crystal & symmetry & system & functional & remark & result \\
\hline
Si & No. 227 & Co_Si at the 60° perfect dislocation, Burgers vector 1/2⟨110⟩, line along ⟨110⟩, glide plane (111), core structure: glide set, with a 5/7 ring and its core atoms paired along the line, one defect per 15.4 Å of line & r2SCAN & this method missed its lab check & E_b to the dislocation (q = 0, E_b > 0 attractive) 1.48 eV \\
GaAs & No. 216 & Li interstitial at the perfect screw (0°) dislocation, Burgers vector 1/2⟨110⟩, line along ⟨110⟩, core structure: glide set, reconstructed with a double period, one defect per 16.0 Å of line & r2SCAN & this method missed its lab check in Si & dislocation binding energy with the Fermi level at the middle of the band gap, positive if attractive, defect charge +1 in the bulk and 0 at the dislocation core 0.67 eV; E_b to the dislocation (q = +1, E_b > 0 attractive) 0.51 eV \\
SiC & P63mc & Mo on Si's site at the C core of the basal 90° Shockley partial, 4H polytype, Burgers vector 1/3⟨1-100⟩, line along ⟨11-20⟩, glide plane (0001), core structure: glide set, with the double-period reconstruction, one defect per 12.3 Å of line & HSE06 on r2SCAN geometries & the same calculation in r2SCAN missed its lab check in Si & dislocation binding energy for a Fermi level 0.49 eV above the valence band maximum, positive if attractive 1.18 eV; dislocation binding energy for a Fermi level 2.91 eV above the valence band maximum, positive if attractive 2.45 eV \\
Ge & Fd-3m & Al on Ge's site at the 90° Shockley partial, Burgers vector 1/6⟨112⟩, line along ⟨110⟩, glide plane (111), core structure: glide set, with the single-period reconstruction, one defect per 16.1 Å of line & r2SCAN & this method missed its lab check in Si & E_b to the dislocation (q = -1, E_b > 0 attractive) 0.30 eV \\